Simulation summary

According to r2SCAN meta-GGA, Ag2BeSiSe4 [I-4, #82] has a cV(298 K) of 0.317 J/g·K.
At the r2SCAN meta-GGA level, SrMgGe2O6 [C2/c, #15] shows a cV(298 K) of 0.524 J/g·K.
At the r2SCAN meta-GGA level, Al4TiO8 [C2/m, #12] shows a cV(298 K) of 0.748 J/g·K.
According to r2SCAN meta-GGA, Zn3InAlO6 [R3m] has a cV(298 K) of 0.482 J/g·K.